First-principles data

Crystal, Space group, Functional, Result
KAsClF3, Pbca, r²SCAN, calculated density 2.97 g/cm³; energy relative to the most stable decomposition products 6 meV per atom; atomization energy per atom 3.56 eV atom⁻¹
silver indium aluminum selenide (Ag2InAlSe4), I-4, r²SCAN, calculated density 5.31 g/cm³; energy relative to the most stable decomposition products 1 meV per atom; atomization energy per atom 3.37 eV atom⁻¹
magnesium vanadium oxide (MgV2O5), Cmcm, r2SCAN+U+rVV10, formation enthalpy -2.61 eV atom⁻¹
barium tin sulfide (BaSn3S4), Cm, r2SCAN+rVV10, magnetization M 0.00 μB per atom